Calculated properties

Q: What does WC give for C2PbSi in P3m1 (biaxially strained by -3% in the (0001) plane)?
A: The theoretical direct gap E_g,dir is 0.296 eV.

Task: estimate the PBE result for GeHfN4Si in Cm (biaxially strained by -2.4% in the (001) plane).
Answer: a 9.767 Å, unit-cell parameter b 5.947 Å, lattice parameter c 6.172 Å, D_calc 7.207 g/cm3, average nearest-neighbor distance ⟨d_NN⟩ 1.830 Å and shortest Hf–X distance (X in the first shell) 2.020 Å

Task: estimate the PBE+D3(BJ) result for ordered SnS0.5Se1.5 in C2/m (biaxially strained by +2% in the (100) plane, cell otherwise fixed).
Answer: theoretical bandgap 0.5 eV

Q: What does PBEsol give for CuSScTe in Pmm2 (-3% [001] uniaxial strain) (remark: without LO-TO splitting)?
A: The ω_max(Γ) is 392 1/cm.

Q: What does LDA give for Al2As2ScTa in F222?
A: The density of electronic states g(E) within roughly 0.2 eV on either side of the Fermi level is 0.442 states/eV per atom.

Task: estimate the GFN1-xTB (tight binding) result for Ga3AlAs4 in I-42m (+0.5% biaxial strain in the (100) plane).
Answer: lowest zone-center optical phonon frequency (negative if imaginary) 58.97 1/cm

Q: What does PET-OMAD-S (machine-learned potential) give for C6Si5Sn in Cm (biaxially strained by -1.2% in the (001) plane)?
A: The total energy per atom referenced to zero strain is 3.881 meV per atom and the average in-plane stress (tensile positive) is -4.723 GPa.

Q: What does GFN1-xTB (tight binding) give for CuPt-ordered GaP0.5As0.5 in R3m (biaxially strained by +1% in the (0001) plane)?
A: The volume per atom is 23 A^3/atom.

Q: What does MACE-MPA-0 (machine-learned potential) give for monoclinic Cr3Se4?
A: The E_f is -0.5 eV atom⁻¹.

Task: estimate the PBE result for TiCrCN in R3m (remark: not the ground state).
Answer: density of electronic states g(E) within roughly 0.2 eV on either side of the Fermi level 0.697 states/eV per atom, Fermi velocity averaged over the Fermi surface 2.567 10⁵ m/s, spin polarization around the Fermi energy 43.03 % and highest spin magnetic moment among all atomic sites 1.718 Bohr magnetons

Task: estimate the Stillinger-Weber (force field) result for ordered Cd0.2Hg0.8Se in I-4m2.
Answer: volume per atom 28 A^3/atom

Task: estimate the PBEsol result for ordered Zr0.75Hf0.25O2 in Amm2.
Answer: E_f -3.6 eV atom⁻¹